compound, system, theory, remark, result
gallium nitride (GaN), "N_{i}–Fe_{Ga} pair, total spin moment of 4 μB in the 0 charge state and 3 μB in the -1 charge state", DD-r²SCAN, "such barriers missed their lab check, and real ones can be far lower", "classical barrier to electron trapping by the defect in charge state 0, from configuration-coordinate curves 0.04 eV; electron capture barrier from Marcus theory (initial charge state 0) 0.04 eV"
silicon (Si), "F_{i}–Pt_{Si} pair, total magnetization (μB): 0 for q = +1, 1 for q = 0, metastable minimum for q = +1", r²SCAN, "from an extrapolated curve; such barriers missed their lab check, and real ones can be far lower", "classical barrier to electron trapping by the defect in charge state +1, from configuration-coordinate curves 0.22 eV; classical hole capture barrier at charge 0 from the configuration coordinate diagram 0.32 eV"
aluminum nitride (AlN), "V_{N}–B_{Al} pair, total spin moment of 1 μB in the 0 charge state and 0 μB in the -1 charge state", HSE06, "a lower electronic state was found; one vibration describes it poorly; such barriers missed their lab check, and real ones can be far lower", "classical barrier to electron trapping by the defect in charge state 0, from configuration-coordinate curves 0.16 eV; electron capture barrier from Marcus theory (initial charge state 0) 0.08 eV; non-radiative hole-capture barrier by Marcus theory, starting from charge state -1 1.61 eV"
β-gallium oxide, "V_{Ga}–N_{O} pair, Ga site: 4-fold O coordination, mean distance 1.84 Å, O site: 3-fold Ga coordination, mean distance 1.87 Å, net moment 1 μB (q = -1) and 0 μB (q = -2), metastable geometry for q = -2", r²SCAN, "one charge is never the lowest (negative U); a lower electronic state was found; the host also self-traps holes; from an extrapolated curve; such barriers missed their lab check, and real ones can be far lower", classical hole capture barrier at charge -2 from the configuration coordinate diagram 0.60 eV